wurtzite InN (P63mc), C substituting for N, under -1.5% of biaxial strain in the (0001) plane, 1 in 18 | GGA-PBEsol | lattice constant a: 3.478 Å | lattice constant c: 5.821 Å | mean distance from the doped site to its 4 nearest neighbours: 2.149 Å | change in volume per atom: 0.468 %
PtNiTe2 (R3m), (11-20) surface, 5.8 Å film | GGA-PBEsol | mean distance to the nearest neighbour: 2.501 Å | distance between the film's outermost nuclei: 4.262 Å | shortest distance between two atoms: 2.420 Å